DFT results

monoclinic Bi2Sb2Ga2Te9 (space group C2/m), 2D slab, 2L
functional: SG4
ionisation energy: 4.69 eV